First-principles data

Task: estimate the HSE result for ruthenium replacing gallium in wurtzite gallium(III) nitride (ground-state configuration in each charge state) (remark: the spin is unsure; not checked against measurements).
Answer: (0/-) thermodynamic transition level above the valence band edge 3.01 eV, d(ET − EV)/dp, 0/-1 level 23 meV/GPa and shift per unit pressure of the (0/-1) trap depth measured from the conduction band edge, EC − ET 15 meV/GPa

Task: estimate the G0W0 from r2SCAN + r2SCAN relaxation energies result for hydrogen replacing nitrogen in ordered Sc0.125Al0.875N [Cm, No. 8] (ordered alloy, Wyckoff 4b, NN: 3 Al + 1 Sc, d_avg = 1.91 Å) (remark: the host's gap may be too narrow; not converged with the cell's size; not checked against measurements).
Answer: (2+/+) thermodynamic transition level above the valence band edge 3.22 eV, (+/0) thermodynamic transition level above the valence band edge 3.31 eV, (0/-) thermodynamic transition level above the valence band edge 4.54 eV and (-/2-) thermodynamic transition level above the valence band edge 5.13 eV

Task: estimate the r2SCAN with HSE06 band edges result for iridium replacing silicon in 4H-silicon carbide (Wyckoff 2b site, 4-fold coordinated by C, mean neighbour distance 1.89 Å) (remark: spin-orbit coupling matters here, and is left out; less sure for a partly filled d or f shell; the host's gap may be too narrow).
Answer: (+/0) thermodynamic transition level above the valence band edge 1.92 eV, (+/0) thermodynamic transition level below the conduction band edge 1.22 eV, (0/-) thermodynamic transition level above the valence band edge 2.45 eV and (0/-) thermodynamic transition level below the conduction band edge 0.69 eV

Task: estimate the G0W0 from r2SCAN + r2SCAN relaxation energies result for nickel replacing zirconium in monoclinic zirconium dioxide (remark: less sure for a partly filled d or f shell; the host's gap may be too narrow; not converged with the cell's size; not checked against measurements).
Answer: (0/-) thermodynamic transition level above the valence band edge 1.61 eV